Calculated properties

Q: What does PBEsol give for Zn₂MgSrF₈ [No. 65]?
A: The incompressibility is 90 GPa.

Q: What does HSE06 give for SrAg₄P₂ [No. 166]?
A: The incompressibility is 68 GPa.

Q: What does MACE-MPA-0+D3(BJ) (machine-learned potential) give for ZnAg₂GeS₃Te [No. 8]?
A: The incompressibility is 57 GPa.

Q: What does PET-MAD-S 1.6 (machine-learned potential) give for LaNi2PC [Cmcm]?
A: The incompressibility is 129 GPa.